First-principles data

## Ru(CH3NC(CH3)NCH2)(Me-amd) adsorbed on Ru(0001), Me-amd: N,N'-dimethylacetamidinate
r2SCAN+rVV10//rev-vdW-DF2 results
remark: the same calculation in rev-vdW-DF2 missed its lab check
formation energy w.r.t. Ru(s) + CH$_{4}$(g) + NH$_{3}$(g) + H$_{2}$(g): 7.54 eV

## diamond cubic Si (space group Fd-3m), interstitial Mo, net spin 1 μB at charge +1 and 0 μB at charge 0
HSE06 hybrid DFT results
remark: such values missed their lab check
reorganisation energy λ for q = +1, starting at the q = 0 equilibrium geometry: 0.08 eV
Huang–Rhys factor in charge state +1, starting from the geometry of charge state 0: 3.3
ħΩ (charge +1, +1/0 configuration coordinate): 25 meV
reorganisation energy λ for q = 0, starting at the q = +1 equilibrium geometry: 0.08 eV
Huang–Rhys factor in charge state 0, starting from the geometry of charge state +1: 3.1
ħΩ (charge 0, +1/0 configuration coordinate): 27 meV